r²SCAN predicts that Pt5S in C2/m has a softest optical mode frequency at q = 0 (negative if unstable) of -154.0 cm⁻¹. HSE06+D3 predicts that C6F15P in R-3 (at 4.5 GPa) has a volumetric strain of -17.23 %.